Computed values

- GeSi2 in C2/m, no. 12: AM05 calculated energy gap 0.5 eV
- FePS3 in C2/m, no. 12, Cl on the S site (ClS) (site 1 of 2), with 16.7% chlorine: rev-vdW-DF2 cell parameter a 5.751 angstrom, b 10.47 angstrom, c lattice constant 6.619 angstrom, average nearest-neighbor distance at the doped site 2.093 angstrom, volume change per atom 3.628 %
- NbSeSBr2 in Cm, no. 8: PBE+D3(BJ) D_calc 4.936 g/cc, average nearest-neighbor distance 2.459 angstrom, cell parameter a 6.563 angstrom, b 11.52 angstrom, c lattice constant 6.908 angstrom, lattice parameter β (conventional cell) 110.4 deg
- Ta2WCN2 in Pm, no. 6: PET-MAD-S 1.6 (machine-learned potential) average volume per atom 11 A^3/atom
- InGaN2 in Pmc21, no. 26, (010) slab, 17.5 Å thin film: DFT-PBE EA 4.3 eV
- half-Heusler TiPtGe in F-43m, no. 216, (110) slab, 4.2 Å thin film: DFT-PBE (remark: doubtful: the gap is so narrow that the bands may be crossed or inverted) calculated smallest valence-to-conduction band gap at the same k-point 0.346 eV
- Cd6ZnHg3Se2Te8 in C2, no. 5: DFT (r2SCAN) average volume per atom 33 A^3/atom
- alpha-Si3N4, Ga on the Si site (GaSi) (site 2 of 2), 1 of 12 replaced: DFT (LDA) cell parameter a 7.834 angstrom, c lattice constant 5.607 angstrom, average of the 4 shortest interatomic distances from the doping site 1.864 angstrom, volume change per atom 2.179 %
- bct C in I4/mmm, no. 139, (101) slab, H-terminated 10.8 Å slab: r2SCAN+D4 (remark: doubtful: it includes the strain energy of another functional's geometry) E_surf with the bulk solid and H2 molecules as reference states -0.477 J/m²
- NbMoSi4 in Cmmm: DFT-PBEsol (remark: doubtful: it includes the strain energy of another functional's geometry) E_f -0.6 eV/atom
- HfNbN2 in Pmmn, (001) surface, 5.3 Å film: DFT-PBEsol E_vac − E_F 3.7 eV
- Ti4PdPt3Si4 in P-43m, no. 215: DFT (r2SCAN) E_f -1.0 eV/atom
- Fe2CoAl in P4/mmm, (110) surface, 7.7 Å film: DFT-PBEsol magnetic moment 1.5 Bohr magnetons per atom
- WMoS2O2 in Cmmm, no. 65: PET-MAD-S 1.6 (machine-learned potential) (remark: doubtful: the cell and its end members may not have kept one structure) energy relative to the composition-weighted average of WMoO4 and WMoS4 in their Cmmm forms 170.7 meV atom⁻¹
- MgZnSe2 in R3m, no. 160: DFT-PBEsol C13 35.93 GPa, C33 97.31 GPa, C44 15.92 GPa
- In12P6As3BiSb2 in P1: hybrid DFT (HSE06) (remark: doubtful: the step to a band edge, which was taken from another method's bands, may not hold here) calculated energy gap 0.0 eV
- Ti2InN3 in P-3m1, S substituting for N (next to 3 In and 3 Ti), 1 in 12: rVV10 (remark: doubtful: it includes the strain energy of another functional's geometry) substitutional energy 1.3 eV
- B1 CdO, (001) slab, 14.1 Å thin film: hybrid DFT (HSE06) calculated energy gap 1.0 eV; vs experimental value: bulk CdO (Fm-3m): optical gap = 2.1 eV (mostly optical gaps, may exceed electronic gap)
- TiTa2Si6 in C222, (001) surface, 6.6 Å film: DFT-PBEsol calculated energy gap 0.0 eV
- thortveitite-type Sc2Si2O7, Al on the Si site (AlSi), 1 of 6 replaced: SevenNet-0+D3(BJ) (machine-learned potential) substitutional energy 1.8 eV
- MnGa, (101) slab, ~9 Å thick ({111} of the parent cubic lattice), outermost Ga replaced by Al: DFT-PBEsol density of states N(E) averaged over approximately E_F ± 0.2 eV 0.754 states/eV per atom, spin polarisation in the vicinity of the Fermi level -33.94 %, largest local magnetic moment (spin contribution) 2.970 Bohr magnetons
- GeSb2Se2Te2 in R-3m, no. 166: DFT-PBEsol (remark: doubtful: the average over energy may be far from the value at the Fermi level itself, and can even change the other way) density of states N(E) averaged over approximately E_F ± 0.4 eV 0.320 states/eV per atom
- ZrGeO4 in I41/a, (001) surface, 10.5 Å film: PBE+rVV10L EA 3.7 eV
- Zn5S4Se in Cm, (010) surface, 3.8 Å film: DFT-PBE EA 3.0 eV